crystal & system & method & remark & standard Gibbs free energy change at 25 °C [kJ mol⁻¹] \\
\hline
aqueous conversion of [Ge(C7H4O3)(OH)3]⁻ (trigonal bipyramidal, singlet, ligand bound by 1 carboxyl O and 1 phenolic O) to [Ge(C7H5O3)(OH)4]⁻ (trigonal bipyramidal, singlet, ligand bound by 1 carboxyl O, protonated at phenolic O) & balanced by liquid water; ligand, in any protonation state: salicylate & PBE0-D3(BJ)/SMD//B3LYP-D4 with no outer waters & not checked against measurements & -3.5 \\
aqueous conversion of [Mn(C3H3O4)(H2O)4]⁺ (octahedral, sextet, ligand bound by 2 carboxyl O, protonated at carboxyl O) to [Mn(C3H3O4)(H2O)5]⁺ (octahedral, sextet, ligand bound by 1 carboxyl O, protonated at carboxyl O) & balanced by liquid water; ligand, in any protonation state: malonate & r²SCAN-D4/SMD//B3LYP-D4 with no outer waters & not checked against measurements & 0.1 \\
aqueous conversion of [Hf(H3SiO4)(OH)2(H2O)3]⁺ (octahedral, singlet, ligand bound by 1 O, protonated at O ×3) to [Hf(H3SiO4)(OH)2(H2O)4]⁺ (capped trigonal prismatic, singlet, ligand bound by 1 O, protonated at O ×3) & balanced by liquid water; ligand, in any protonation state: silicate & ωB97M-V/SMD//B3LYP-D4 with 12 explicit outer waters and a learned potential's vibrations & not checked against measurements; unsure by about 10 kJ/mol & 13.0 \\
the aqueous conversion of [Sn(C3H2O4)2(H2O)2] (octahedral, singlet, ligand bound by 4 carboxyl O) to [Sn(C3H2O4)(C3H3O4)(OH)(H2O)] (octahedral, singlet, ligand bound by 4 carboxyl O, protonated at carboxyl O) & balanced by liquid water; ligand, in any protonation state: malonate & r²SCAN-D4/SMD//B3LYP-D4 with no outer waters & not checked against measurements & 4.9 \\
aqueous conversion of [Pb(C3H2O4)(OH)(H2O)2]⁻ (distorted seesaw, singlet, ligand bound by 1 carboxyl O) to [Pb(C3H2O4)(OH)]⁻ (trigonal pyramidal, singlet, ligand bound by 2 carboxyl O) & balanced by liquid water; ligand, in any protonation state: malonate & ωB97M-V/SMD//B3LYP-D4 with no outer waters & not checked against measurements & -28.9 \\
the aqueous conversion of [Ti(C6H6O7)(OH)(H2O)2] (distorted octahedral, doublet, ligand bound by 1 alcohol OH and 2 carboxyl O, protonated at carboxyl O and coordinated alcohol O) to [Ti(C6H5O7)(H2O)4] (pentagonal bipyramidal, doublet, ligand bound by 1 alcohol O and 2 carboxyl O, protonated at carboxyl O) & balanced by liquid water; ligand, in any protonation state: citrate & LC-ωPBE-D3(BJ)/SMD//B3LYP-D4 with no outer waters & not checked against measurements & 21.4 \\
the aqueous conversion of [RuO(C2O4)(H2O)3] (octahedral, triplet, ligand bound by 2 carboxyl O) to [Ru(C2O4)(OH)2(H2O)] (trigonal bipyramidal, singlet, ligand bound by 2 carboxyl O) & balanced by liquid water; ligand, in any protonation state: oxalate & LC-ωPBE-D3(BJ)/SMD//B3LYP-D4 with no outer waters & not checked against measurements & 30.9 \\
aqueous conversion of [Ba(C5H7O2)(H2O)7]⁺ (distorted capped square antiprismatic, singlet, ligand bound by 2 carbonyl O) to [Ba(C5H7O2)(H2O)5]⁺ (pentagonal bipyramidal, singlet, ligand bound by 2 carbonyl O) & balanced by liquid water; ligand, in any protonation state: acetylacetonate & LC-ωPBE-D3(BJ)/SMD//B3LYP-D4 with no outer waters & not checked against measurements & -13.8 \\
aqueous conversion of [Fe(C2O4)(OH)(H2O)3]⁻ (octahedral, quintet, ligand bound by 2 carboxyl O) to [Fe(C2O4)(OH)(H2O)2]⁻ (trigonal bipyramidal, quintet, ligand bound by 2 carboxyl O) & balanced by liquid water; ligand, in any protonation state: oxalate & ωB97M-V/SMD//B3LYP-D4 with 12 explicit outer waters and a learned potential's vibrations & not checked against measurements; unsure by about 10 kJ/mol & 12.0 \\
aqueous conversion of [Ru(HO2)3(H2O)3]⁺ (distorted octahedral, singlet, ligand bound by 3 O, protonated at O ×3) to [Ru(HO2)3(H2O)2]⁺ (trigonal bipyramidal, singlet, ligand bound by 3 O, protonated at O ×3) & balanced by liquid water; ligand, in any protonation state: peroxide & LC-ωPBE-D3(BJ)/SMD//B3LYP-D4 with no outer waters & not checked against measurements; a structure keeps a stray imaginary mode & -6.9 \\
aqueous conversion of [TeO(C3H3O4)2(OH)3]⁻ (octahedral, singlet, ligand bound by 2 carboxyl O, protonated at carboxyl O ×2) to [Te(C3H2O4)(C3H3O4)(OH)4]⁻ (octahedral, singlet, ligand bound by 2 carboxyl O, protonated at carboxyl O) & balanced by liquid water; ligand, in any protonation state: malonate & r²SCAN-D4/SMD//B3LYP-D4 with no outer waters & not checked against measurements & 12.1 \\
aqueous conversion of [Cu(C6H5N3)2(H2O)4]²⁺ (octahedral, doublet, ligand bound by 2 ring N, protonated at ring N ×2) to [Cu(C6H5N3)2(H2O)2]²⁺ (square planar, doublet, ligand bound by 2 ring N, protonated at ring N ×2) & balanced by liquid water; ligand, in any protonation state: benzotriazole & r²SCAN-D4/SMD//B3LYP-D4 with no outer waters & not checked against measurements & 17.5 \\
aqueous conversion of [Co(H2PO4)2(H2O)4]⁺ (octahedral, singlet, ligand bound by 2 phosphoryl O, protonated at phosphoryl O ×4) to [Co(H2PO4)(H3PO4)(OH)(H2O)2]⁺ (trigonal bipyramidal, quintet, ligand bound by 2 phosphoryl O, protonated at phosphoryl O ×5) & balanced by liquid water; ligand, in any protonation state: phosphate & PBE0-D3(BJ)/SMD//B3LYP-D4 with no outer waters & not checked against measurements & 2.8 \\
the aqueous conversion of [Co(C6H6O7)(H2O)3]⁺ (octahedral, singlet, ligand bound by 1 alcohol OH and 2 carboxyl O, protonated at carboxyl O and coordinated alcohol O) to [Co(C6H6O7)(H2O)3]⁺ (octahedral, singlet, ligand bound by 1 alcohol O and 2 carboxyl O, protonated at carboxyl O ×2) & ligand, in any protonation state: citrate & LC-ωPBE-D3(BJ)/SMD//B3LYP-D4 with no outer waters & not checked against measurements; a species may have a lower form & -5.5 \\
the aqueous conversion of [Hf(C6H4NO2)(OH)5]²⁻ (pentagonal bipyramidal, singlet, ligand bound by 1 carboxyl O and 1 ring N) to [Hf(C6H4NO2)(OH)5]²⁻ (octahedral, singlet, ligand bound by 1 carboxyl O) & ligand, in any protonation state: picolinate & ωB97M-V/SMD//B3LYP-D4 with no outer waters & not checked against measurements & -4.1 \\
aqueous conversion of [Te(C4H3O6)(OH)4]⁻ (octahedral, singlet, ligand bound by 2 alcohol O, protonated at carboxyl O) to [TeO(C4H4O6)(OH)3]⁻ (octahedral, singlet, ligand bound by 2 alcohol O, protonated at carboxyl O ×2) & balanced by liquid water; ligand, in any protonation state: L-tartrate & LC-ωPBE-D3(BJ)/SMD//B3LYP-D4 with no outer waters & not checked against measurements & 7.0 \\
the aqueous conversion of [Ru(NH3)6(H2O)]⁴⁺ (capped trigonal prismatic, singlet) to [Ru(NH3)6(H2O)]⁴⁺ (capped octahedral, singlet) & - & ωB97M-V/SMD//B3LYP-D4 with 12 explicit outer waters and a learned potential's vibrations & not checked against measurements; unsure by about 10 kJ/mol & 9.0 \\
aqueous conversion of [Fe(C4H2O4)(H2O)4]⁺ (octahedral, sextet, ligand bound by 2 carboxyl O) to [Fe(C4H3O4)(OH)(H2O)3]⁺ (octahedral, sextet, ligand bound by 2 carboxyl O, protonated at carboxyl O) & balanced by liquid water; ligand, in any protonation state: maleate & r²SCAN-D4/SMD//B3LYP-D4 with no outer waters & not checked against measurements & 7.1 \\
the aqueous conversion of [Y(C4H3O6)(H2O)6] (capped square antiprismatic, singlet, ligand bound by 1 alcohol O and 2 carboxyl O, protonated at alcohol O) to [Y(C4H3O6)(H2O)5] (dodecahedral, singlet, ligand bound by 1 alcohol O and 2 carboxyl O, protonated at alcohol O) & balanced by liquid water; ligand, in any protonation state: L-tartrate & ωB97M-V/SMD//B3LYP-D4 with no outer waters & not checked against measurements & -8.3 \\
aqueous conversion of [Hf(C2H3O2)2(H2O)4]²⁺ (dodecahedral, singlet, ligand bound by 4 carboxyl O) to [Hf(C2H3O2)2(H2O)6]²⁺ (dodecahedral, singlet, ligand bound by 2 carboxyl O) & balanced by liquid water; ligand, in any protonation state: acetate & LC-ωPBE-D3(BJ)/SMD//B3LYP-D4 with no outer waters & not checked against measurements & 34.0 \\
aqueous conversion of [Cd(C3H4N2)2(H2O)4]²⁺ (octahedral, singlet, ligand bound by 2 ring N, protonated at ring N ×2) to [Cd(C3H4N2)2(H2O)5]²⁺ (pentagonal bipyramidal, singlet, ligand bound by 2 ring N, protonated at ring N ×2) & balanced by liquid water; ligand, in any protonation state: imidazole & ωB97M-V/SMD//B3LYP-D4 with no outer waters & not checked against measurements & 11.9 \\
aqueous conversion of [ScBr(H2O)5]²⁺ (octahedral, singlet) to [ScBr(H2O)6]²⁺ (pentagonal bipyramidal, singlet) & water gained or lost referenced to the liquid & PBE0-D3(BJ)/SMD//B3LYP-D4 with no outer waters & not checked against measurements & 14.4 \\
aqueous conversion of [Zr(C2H5O2)(OH)(H2O)5]²⁺ (distorted capped octahedral, singlet, ligand bound by 1 alcohol O, protonated at alcohol O) to [Zr(C2H6O2)(OH)2(H2O)4]²⁺ (pentagonal bipyramidal, singlet, ligand bound by 1 alcohol OH, protonated at alcohol O and coordinated alcohol O) & balanced by liquid water; ligand, in any protonation state: ethylene glycol & r²SCAN-D4/SMD//B3LYP-D4 with no outer waters & not checked against measurements & 14.1 \\
aqueous conversion of [Ce(C4H4O6)(OH)(H2O)4]⁺ (dodecahedral, singlet, ligand bound by 1 alcohol OH and 2 carboxyl O, protonated at alcohol O and coordinated alcohol O) to [Ce(C4H4O6)(OH)(H2O)5]⁺ (dodecahedral, singlet, ligand bound by 1 alcohol O and 1 carboxyl O, protonated at alcohol O and carboxyl O) & balanced by liquid water; ligand, in any protonation state: L-tartrate & PBE0-D3(BJ)/SMD//B3LYP-D4 with no outer waters & not checked against measurements & 11.7 \\
aqueous conversion of [Co(C8H4O4)(H2O)5] (octahedral, quartet, ligand bound by 1 carboxyl O) to [Co(C8H4O4)(H2O)4] (octahedral, quartet, ligand bound by 2 carboxyl O) & balanced by liquid water; ligand, in any protonation state: phthalate & ωB97M-V/SMD//B3LYP-D4 with no outer waters & not checked against measurements & 4.7 \\
aqueous conversion of [Zr(C4H3O6)(OH)2(H2O)2]⁻ (distorted pentagonal bipyramidal, singlet, ligand bound by 1 alcohol O, 1 alcohol OH and 1 carboxyl O, protonated at coordinated alcohol O) to [Zr(C4H4O6)(OH)3]⁻ (octahedral, singlet, ligand bound by 1 alcohol OH and 2 carboxyl O, protonated at alcohol O and coordinated alcohol O) & balanced by liquid water; ligand, in any protonation state: L-tartrate & PBE0-D3(BJ)/SMD//B3LYP-D4 with no outer waters & not checked against measurements & -24.5 \\
aqueous conversion of [Ce(C4H4O5)(H2O)6]⁺ (capped square antiprismatic, doublet, ligand bound by 1 alcohol OH and 2 carboxyl O, protonated at coordinated alcohol O) to [Ce(C4H4O5)(H2O)7]⁺ (dodecahedral, doublet, ligand bound by 1 carboxyl O, protonated at alcohol O) & balanced by liquid water; ligand, in any protonation state: L-malate & ωB97M-V/SMD//B3LYP-D4 with 12 explicit outer waters and a learned potential's vibrations & not checked against measurements; unsure by about 10 kJ/mol & 25.0 \\
aqueous conversion of [Sr(C5H7O2)(OH)(H2O)5] (distorted dodecahedral, singlet, ligand bound by 2 carbonyl O) to [Sr(C5H7O2)(OH)(H2O)4] (capped trigonal prismatic, singlet, ligand bound by 2 carbonyl O) & balanced by liquid water; ligand, in any protonation state: acetylacetonate & PBE0-D3(BJ)/SMD//B3LYP-D4 with no outer waters & not checked against measurements & -5.5 \\
the aqueous conversion of [La(C4H5O6)(H2O)7]²⁺ (square antiprismatic, singlet, ligand bound by 1 carboxyl O, protonated at alcohol O ×2 and carboxyl O) to [La(C4H5O6)(H2O)6]²⁺ (dodecahedral, singlet, ligand bound by 1 alcohol OH and 1 carboxyl O, protonated at alcohol O, carboxyl O and coordinated alcohol O) & balanced by liquid water; ligand, in any protonation state: L-tartrate & PBE0-D3(BJ)/SMD//B3LYP-D4 with no outer waters & not checked against measurements & -11.0 \\
aqueous conversion of [Mo(C2H4NO2)(OH)3(H2O)] (distorted octahedral, triplet, ligand bound by 1 amine N and 1 carboxyl O) to [MoO(C2H4NO2)(OH)(H2O)] (trigonal bipyramidal, singlet, ligand bound by 1 amine N and 1 carboxyl O) & balanced by liquid water; ligand, in any protonation state: glycinate & PBE0-D3(BJ)/SMD//B3LYP-D4 with no outer waters & not checked against measurements & 17.1 \\
aqueous conversion of [Mn(C2H3O2)(H2O)5]²⁺ (octahedral, quintet, ligand bound by 1 carboxyl O) to [Mn(C2H4O2)(OH)(H2O)4]²⁺ (octahedral, quintet, ligand bound by 1 carboxyl O, protonated at carboxyl O) & balanced by liquid water; ligand, in any protonation state: acetate & ωB97M-V/SMD//B3LYP-D4 with no outer waters & not checked against measurements & -11.4 \\
aqueous conversion of [Zr(H3SiO4)2(H2O)6]²⁺ (dodecahedral, singlet, ligand bound by 2 O, protonated at O ×6) to [Zr(H3SiO4)2(H2O)5]²⁺ (capped octahedral, singlet, ligand bound by 2 O, protonated at O ×6) & balanced by liquid water; ligand, in any protonation state: silicate & LC-ωPBE-D3(BJ)/SMD//B3LYP-D4 with no outer waters & not checked against measurements & -18.7 \\